| formula | symmetry | method | per-axis rms displacement of Cs atoms from equilibrium at 298 K [Å] | per-axis rms displacement of K atoms from equilibrium at 298 K [Å] | per-axis rms displacement of Rh atoms from equilibrium at 298 K [Å] | per-axis rms displacement of F atoms from equilibrium at 298 K [Å] |
|---|---|---|---|---|---|---|
| Cs2KRhF6 | Fm-3m | r²SCAN | 0.136 | 0.108 | 0.090 | 0.147 |